Simulation summary

Q: What does r²SCAN give for VMo3N in P4/nmm?
A: The cell volume per atom is 13 Å^3/atom.